Computed values

Q: What does r²SCAN with HSE06's shift give for amorphous Te45Ge42As13 (remark: a learned potential made the glass)?
A: The refractive index at 1550 nm is 4.701.

Q: What does r²SCAN with HSE06's shift give for amorphous Te45As40Ge15 (remark: a learned potential made the glass)?
A: The refractive index at 1550 nm is 4.249.

Q: What does r²SCAN with HSE06's shift give for amorphous Sb49Te29Se22 (remark: a learned potential made the glass)?
A: The refractive index at 1550 nm is 4.870.

Q: What does r²SCAN with HSE06's shift give for amorphous Se81Ge11Sb8 (remark: a learned potential made the glass)?
A: The refractive index at 1550 nm is 2.652.